Crystal & Space group & Method & Computed energy band gap [eV] \\
\hline
Cd3ZnSe3Te & Pmm2 & MN12-SX & 1.36 \\